Calculated properties

- tmeda adsorbed on Al/Ni-terminated NiAl(110), tmeda: tetramethylethylenediamine: rev-vdW-DF2 minimum adsorbate–surface N–Al distance 2.33 angstrom, longest intra-adsorbate C-N bond length 1.49 angstrom, C-C bond length of the adsorbed species 1.52 angstrom
- trimethyl(pyrrolidino)silane adsorbed on amorphous Al2O3 with 7.2 OH per nm², intact molecule, surface coverage 0.90 nm^-2: r2SCAN+rVV10 (remark: one small patch, and a learned potential made the glass; the surface is metastable, as it has a lower form; a bond of the surface opens) shortest N-Al bond length between adsorbate and surface 2.11 angstrom, largest Δd(Si-N) on adsorption 0.100 angstrom, largest Δd(C-N) on adsorption 0.066 angstrom, largest Δd(Si-C) on adsorption -0.016 angstrom